| formula | system | theory | remark | result |
|---|---|---|---|---|
| CH$_3$CCHC(CH$_3$)O* → CH$_3$CCHC(CH$_2$)O* + H* on Mo(110) | - | rev-vdW-DF2 | this method missed its lab check | barrier height from the adsorbed reactant to the transition state 0.53 eV |
| decomposition of adsorbed C$_2$H$_5$ to adsorbed CH$_3$ and adsorbed CH$_2$ on the Co(0001) surface | - | r2SCAN+rVV10//rev-vdW-DF2 | the same calculation in rev-vdW-DF2 missed its lab check | barrier height from the adsorbed reactant to the transition state 1.31 eV |
| the reaction CH2CH(C)O* → CHCH(C)O* + H* on Rh(211) | - | r2SCAN+rVV10//rev-vdW-DF2 | the same calculation in rev-vdW-DF2 missed its lab check; the slab's lower magnetic state isn't used | barrier height from the adsorbed reactant to the transition state 0.96 eV |
| PtF$_5$* -> PtF$_4$* + F* on PtSi(011) with Si termination, in the b < a < c setting | - | r2SCAN+rVV10//rev-vdW-DF2 | the same calculation in rev-vdW-DF2 missed its lab check; the path may rise further; only an estimate, as no saddle converged; further bonds break past the saddle | barrier height from the adsorbed reactant to the transition state 0.05 eV |
| elementary step CHCCHC_ad → 2 CHC_ad on Ru(0001) with an O precoverage of 3.9 × 10¹⁴ atoms/cm² | 1.02 nm² cell | r2SCAN+rVV10//rev-vdW-DF2 | the same calculation in rev-vdW-DF2 missed its lab check on clean surfaces' barriers; the layer rearranges into a higher form than its reference, and a lower one may exist | barrier height from the adsorbed reactant to the transition state 1.58 eV; reverse activation barrier from the separately adsorbed products 1.14 eV; TS energy shift, covered minus clean surface, gas-referenced 1.27 eV |
| NiSi(010) surface step CH$_3$CH$_2$CH$_2$(ad) → CH$_3$CHCH$_2$(ad) + H(ad) (Ni/Si-terminated, cell edges b < a < c) | - | rev-vdW-DF2 | this method missed its lab check | barrier height from the adsorbed reactant to the transition state 1.21 eV |
| decomposition of CCHCHCHC* to CCHCHCC* + H* over Al/Ni-terminated NiAl(110) in the presence of preadsorbed atomic oxygen (8.5 atoms/nm²) | 0.94 nm² cell | optB88-vdW//rev-vdW-DF2 | the same calculation in rev-vdW-DF2 missed its lab check on clean surfaces' barriers; the layer rearranges into a higher form than its reference, and a lower one may exist; the surface itself rearranges | barrier height from the adsorbed reactant to the transition state 2.43 eV; reverse activation barrier from the separately adsorbed products 1.03 eV |
| decomposition of adsorbed Si(CH$_3$)$_2$(OH) to adsorbed Si(CH$_3$)$_2$ and adsorbed OH on the W(110) surface | - | rev-vdW-DF2 | this method missed its lab check | barrier height from the adsorbed reactant to the transition state 0.64 eV |
| reaction SiH2* → SiH* + H* on Si-terminated ZrSi2(021) (axes c < a < b) | - | optB88-vdW//rev-vdW-DF2 | the same calculation in rev-vdW-DF2 missed its lab check | barrier height from the adsorbed reactant to the transition state 0.30 eV |
| reaction HI* → H* + I* on Al-terminated θ-CuAl2(001) precovered with 10.9 F per nm² | 1.46 nm² cell | rev-vdW-DF2 | this method missed its lab check on clean surfaces' barriers; the surface itself rearranges; the layer rearranges into a lower form than its reference; the layer has a lower arrangement that the search missed; counts from the reactant's rearranged layer; the top may be too high, as its layer is in a higher form than the reactant's; the search may have missed a lower arrangement of the layer; may include a further rebuilding of the surface; only an estimate, as no saddle converged; the top lies below the separated reactants or products | barrier height from the adsorbed reactant to the transition state -0.03 eV |
| CNH$_2$* dissociation into NH$_2$* and C* on the Si-terminated CoSi$_2$(111) surface | - | rev-vdW-DF2 | this method missed its lab check | barrier height from the adsorbed reactant to the transition state 1.58 eV |
| reaction cyclo[CH2CHCHCHCHCH]* → C6H6* + H* on Al-terminated RuAl(100) | - | rev-vdW-DF2 | this method missed its lab check | barrier height from the adsorbed reactant to the transition state 0.96 eV |
| *Ta(CH$_3$)Cl → *Ta(CH$_3$) + *Cl on Al$_3$Ta(110) (Al-terminated) | - | optB88-vdW//rev-vdW-DF2 | the same calculation in rev-vdW-DF2 missed its lab check | barrier height from the adsorbed reactant to the transition state 0.78 eV |
| reaction Al(N(CH3)2)2(Cp)* → Al(N(CH3)2)(Cp)* + N(CH3)2* on Al-terminated γ-TiAl(110) | - | optB88-vdW//rev-vdW-DF2 | the same calculation in rev-vdW-DF2 missed its lab check | barrier height from the adsorbed reactant to the transition state 0.40 eV; transition-state energy referenced to the vapour-phase reactant -2.27 eV |
| reaction cyclo[C(CH2CH3)(Si)CHCHCHCH]* → (EtCp)* + Si* on Ni-terminated δ-Ni2Si(100) (axes b < a < c) | - | r2SCAN+rVV10//rev-vdW-DF2 | the same calculation in rev-vdW-DF2 missed its lab check | barrier height from the adsorbed reactant to the transition state 0.83 eV |
| the reaction SiH2N(CH3)2* → SiHN(CH3)2* + H* on Si-terminated MnP-type RhSi(011) (axes b < a < c) | - | optB88-vdW//rev-vdW-DF2 | the same calculation in rev-vdW-DF2 missed its lab check | barrier height from the adsorbed reactant to the transition state 0.55 eV |
| reaction MoCp2* → Mo(cyclo[CCHCHCHCH])(Cp)* + H* on Mo/N-terminated β-Mo2N(001) | - | rev-vdW-DF2 | this method missed its lab check | barrier height from the adsorbed reactant to the transition state 0.22 eV |
| SiClI$_2$* → SiClI* + I* on Co/Si-terminated CoSi(100) | - | r2SCAN+rVV10//rev-vdW-DF2 | the same calculation in rev-vdW-DF2 missed its lab check; the slab's lower magnetic state isn't used | barrier height from the adsorbed reactant to the transition state 0.21 eV |
| the reaction Hf(N(CH3)2)N* → HfN* + N(CH3)2* on Hf/N-terminated HfN(100) | - | RPBE//rev-vdW-DF2 | the program warned about an electronic state | barrier height from the adsorbed reactant to the transition state 0.86 eV |
| CH$_3$ loss from Si(CH$_3$)$_3$(OC(CF$_3$)(CHC(CF$_3$)(O)))* to give Si(CH$_3$)$_2$(OC(CF$_3$)(CHC(CF$_3$)(O)))* and CH$_3$* on Ir(111) | - | optB88-vdW//rev-vdW-DF2 | the same calculation in rev-vdW-DF2 missed its lab check | barrier height from the adsorbed reactant to the transition state 1.11 eV; transition-state energy referenced to the vapour-phase reactant -1.04 eV |
| the reaction SiCl2OCH3* → CH3O* + SiCl2* on Si-terminated TaSi2(10-12) | - | RPBE//rev-vdW-DF2 | - | barrier height from the adsorbed reactant to the transition state 0.34 eV |
| the reaction cyclo[CH(SiCl)CHCHCHCH]* → (Cp)* + SiCl* on Si-terminated TiSi(210) (axes b < c < a) | - | rev-vdW-DF2 | this method missed its lab check; the saddle has no imaginary mode on a rigid slab | barrier height from the adsorbed reactant to the transition state 0.36 eV |
| CH$_3$* → CH$_2$* + H* on Al/Sc-terminated Al$_3$Sc(111) | - | rev-vdW-DF2 | this method missed its lab check | barrier height from the adsorbed reactant to the transition state 0.99 eV |
| CH$_3$CH$_2$CH$_2$* → CH$_3$CHCH$_2$* + H* on Al/Co-terminated CoAl(110) | - | optB88-vdW//rev-vdW-DF2 | the same calculation in rev-vdW-DF2 missed its lab check | barrier height from the adsorbed reactant to the transition state 0.21 eV |